First-principles data

monoclinic HfO2 [P2_1/c, no. 14], (F(O) + N(O)) complex, lowest-energy structure taken separately for each charge
functional: HSE06 hybrid DFT
remark: the supercell may bias an open shell's anisotropy; unreliable, as a carrier is only weakly bound; not checked against measurements
dE_f/dε_∥ ((001) biaxial strain, tension positive, charge state -1, E_F = E_VBM): -83 meV/%
dE_f/dε (uniaxial stress ∥ [100], tensile ε > 0, q = -1, E_F = E_VBM): -83 meV/%

monoclinic InGaZnO4 [P2/m, no. 10], Mn(Ga), cation-ordered cell, minimum-energy defect configuration for every charge state
functional: HSE06 hybrid DFT
remark: the supercell may bias an open shell's anisotropy; not checked against measurements
biaxial strain coefficient of the formation energy, (001) plane, tensile strain positive, charge state q = 0: -80 meV/%
dE_f/dε (uniaxial stress ∥ [100], tensile ε > 0, q = 0): -21 meV/%